First-principles data

Task: estimate the r²SCAN+rVV10 result for cubic Ac (111) covered by cubic Ca (111).
Answer: work of separation 1.28 J/m², shortest distance across 3.97 Å and contact potential -0.103 eV

Q: What does r²SCAN+rVV10 give for trigonal CaCd2Sb2 (0001) covered by hexagonal CdS (10-10)?
A: The work of separation is 0.665 J/m², the shortest distance across is 2.56 Å and the interface dipole is 1.09 eV.

Q: What does r²SCAN+rVV10 with HSE06 band edges give for cubic ScAl3 (100) on a cubic SrO (100) substrate (remark: this method failed a lab check: a barrier's change between two metals on one substrate)?
A: The electron barrier is 1.21 eV and the hole barrier is 3.56 eV.

Task: estimate the a dielectric-dependent hybrid with spin–orbit coupling result for PbTiO3/NaSbO3 on LaAl0.75Ga0.25O3(001).
Answer: hole barrier from the first layer into the second 2.46 eV, calculated first layer's gap 2.16 eV and calculated second layer's gap 3.94 eV